crystal	symmetry	system	functional	remark	result
VFeSb	P-3m1	-	r²SCAN	-	density of states at the Fermi level with spin-orbit coupling 0.28 per eV per atom
monoclinic ZrO2	P21/c	vacancy of O next to a vacancy of Zr	HSE06	-	(-2/-3) defect level below the bottom of the conduction band 0.30 eV
Na3GdF7	P1	-	r²SCAN	-	valence-band hole effective mass at an angle of 2° to the reciprocal axis c* 2.1 m0; effective mass of holes in a direction inclined at 8° to [110] 15 m0; effective mass of holes in a direction inclined at 8° to [1−10] 22 m0
beta-vanadyl sulfate	-	temp. 600 K	r2SCAN+U	-	phonon thermal conductivity (κph) 2.5 W/(m·K); κL (isotopically pure) 2.6 W/(m·K); phonon thermal conductivity for a grain size of 100 nm 2.3 W/(m·K); thermal diffusivity of the lattice 0.85 mm²/s; heat-capacity-weighted anharmonic phonon linewidth as a percentage of frequency 4.3
Ta2Pt9Al	P4/mmm	-	r²SCAN	-	main component Vzz of the EFG tensor at Ta 2.10 ×10²¹ V/m²; size of the Ta NMR quadrupolar coupling CQ 161 MHz; max. NQR freq. (Ta) 34.5 MHz
non-crystalline lanthanum-aluminum-oxygen (20 at.% La, 20 at.% Al and 60 at.% O)	-	interstitial Au (Au_i)	HSE06	this method missed its lab check; a learned potential made the glass; only 3 of 6 sites gave a value; often inside a band	spread (1σ) across sites of the vertical defect level above Ev for charge +2 to +3 0.22 eV
orthorhombic CoTe2	Pnnm	-	r2SCAN + SOC	-	orbital magnetic moment of tellurium with spins along the a axis 0.020 μ_B; m_orb(Te) for M ∥ b 0.016 μ_B
Ba5SrO6	C2/m	La on Ba's site, site 4g at 0 0.34 0, in the growth that favours it most	r2SCAN with HSE06 band edges	further charges may be stable	formation energy at the VBM for charge state +1 -3.38 eV; formation energy at the VBM for charge state 0 0.09 eV
Ta7Mo	C2/m	-	r²SCAN	-	width of the hyperbolic region 0.00 eV
AuGeSi	Amm2	197Au Mössbauer spectrum	r²SCAN	-	Au quadrupole splitting 5.40 mm/s; main component Vzz of the EFG tensor at Au 45.2 ×10²¹ V/m²; ηQ(Au) 0.90
In0.125Al0.1875Ga0.6875N/In0.1875Al0.0625Ga0.75N heterojunction, pseudomorphic on ZnO(0001)	-	-	HSE06 + SOC	this method failed a lab check: barrier for holes	hole barrier from the first layer into the second layer -0.145 eV
alpha-manganese sulfide	Fm-3m	-	r2SCAN + SOC	-	magneto-crystalline anisotropy energy E_MCA -0.15 meV per magnetic atom
RbMnP	P4/nmm	-	r²SCAN	-	AFM–PM transition temperature TN 369 K; highest magnon speed 34 km/s
GeVO4	I-4	temp. 300 K	r2SCAN+U	-	a-axis phonon thermal conductivity κph 6.3 W/(m·K); κL along b 6.3 W/(m·K); lattice thermal conductivity along the c axis 4.2 W/(m·K)
V2AuC	R-3m	-	r²SCAN	-	main component Vzz of the EFG tensor at Au -16.1 ×10²¹ V/m²; ηQ(Au) 0.00
SrSnWO6	P-31c	-	r²SCAN	-	electron effective mass including polaronic renormalisation 2.2 m0